Computed values

crystal  space group  case  method  closest separation of the Y atom pair [angstrom]
YIn₇P₈  P4/mmm  well-separated dopants  r²SCAN  5.557